Computed values

Compound  System  Theory  Remark  Net Rh growth per cycle (100 °C) [atoms/nm²]
thermal Rh ALD recipe on Rh(111) with Rh(HFAC)(CO)2 dosed first and H2O2 second  doses: 10 Pa for 2 s then 100 Pa for 10 s, with 5 s purges, hfac: hexafluoroacetylacetonate  a mean-field microkinetic model on RPBE//rev-vdW-DF2 (worse than guessing on published processes)  this model missed its lab check; depends on steps whose barriers are unknown; the model has no sink for the precursor's carbon, so any that stays limits growth; no growth of Rh, with solid C favoured; that may be false, as this functional puts deposition too far uphill; not yet steady  0.00